First-principles data

When Pnma MoO3(100) on Pa-3 PtAs2(100) is calculated with r2SCAN+rVV10, the work of separation is 0.601 J/m2, the shortest nearest-neighbor distance across the interface is 1.75 angstrom and the interface dipole Δ is 1.96 eV.
When tetragonal SrS2(112) on cubic BaSnO3(110) is calculated with r2SCAN+rVV10, the work of separation is 1.68 J/m2, the shortest nearest-neighbor distance across the interface is 2.57 angstrom and the interface dipole Δ is -0.478 eV.
We ran r2SCAN+rVV10 on rhombohedral Sb [R-3m] and found that its modulus of rigidity (G) is 27 GPa and its Young's modulus is 66 GPa. Experimentally, it has a shear modulus of 20.7 GPa (A7) and a Young's modulus of 78 GPa (293 K).
We ran r2SCAN+rVV10 on P63/mmc Nb4AlC3(0001) on F-43m SiGe(110) (remark: this method failed a lab check: work of separation) and found that its work of separation is 3.68 J/m2.
We ran r2SCAN+rVV10 with HSE06 band edges on the trigonal ZrSe2(0001)/hexagonal WS2(0001) interface and found that its band offset VBM(ZrSe2) − VBM(WS2) is -0.135 eV and its band offset CBM(ZrSe2) − CBM(WS2) is -0.794 eV.
We ran r2SCAN+rVV10 on orthorhombic Ir2Si(100) on tetragonal Ba2PbO4(112) (remark: this method failed a lab check: work of separation) and found that its work of separation is 2.48 J/m2.
We ran r2SCAN with HSE06 band edges on Rh on GaSb(001) (remark: this method failed a lab check: a barrier's change between two contacts on one III–V crystal; this method failed a lab check: a barrier's change between two nitrides or other such compounds on Si or Ge) and found that its n-type Schottky barrier is 0.431 eV and its p-type Schottky barrier is 0.106 eV.
We ran r2SCAN+rVV10 on P4132 Nb3Al2C(110) on I4/mmm TiAl3(101) and found that its work of separation is 3.45 J/m2, its shortest nearest-neighbor distance across the interface is 2.00 angstrom and its contact potential Vc is -0.191 eV.
When hexagonal TaB2(10-11)/cubic KBr(110) is calculated with r2SCAN+rVV10 with HSE06 band edges (remark: this method failed a lab check: a barrier's change between two metals on one substrate), the n-type Schottky barrier is 2.16 eV and the p-type Schottky barrier is 3.35 eV.
We ran r2SCAN+rVV10 with HSE06 band edges on Fddd TiSi2(010) on F-43m InAs(110) (remark: this method failed a lab check: a barrier's change between two metals on one substrate) and found that its n-type Schottky barrier is -0.392 eV and its p-type Schottky barrier is 0.683 eV.
We ran r2SCAN+rVV10 on cubic RbCl(100) on α-GaF3(10-14) and found that its work of separation is 0.544 J/m2, its shortest nearest-neighbor distance across the interface is 2.33 angstrom and its interface dipole Δ is -3.82 eV.
We ran r2SCAN+rVV10 on tetragonal SrGa4(103) on stannite-type Ag2ZnSnS4(103) and found that its shortest nearest-neighbor distance across the interface is 2.35 angstrom and its interface dipole Δ is -0.697 eV.
We ran r2SCAN+rVV10 on Er6Pd2Al [Immm] and found that its Wad on Mg(0001) (r²SCAN+rVV10) is 1.89 J/m2 and its wetting ratio Wad/2γ with Mg(0001) (r²SCAN+rVV10) is 1.333.
When the 1L-MoSSe (S side down)/Mo(100) interface is calculated with r2SCAN+rVV10 with HSE06 band edges (remark: the sheet didn't stay whole; this method failed a lab check: a barrier's change between two contacts, against spectra), the n-type Schottky barrier is 0.724 eV and the p-type Schottky barrier is 1.22 eV.
When orthorhombic RuB2(110) on CaFe2O4-type SrY2O4(001) is calculated with r2SCAN+rVV10, the shortest nearest-neighbor distance across the interface is 1.42 angstrom and the interface dipole Δ is 2.29 eV.
We ran r2SCAN+rVV10 with HSE06 band edges on R-3m B6As(10-11) on Immm RbO(011) and found that its band offset VBM(B6As) − VBM(RbO) is -1.22 eV and its band offset CBM(B6As) − CBM(RbO) is -1.33 eV.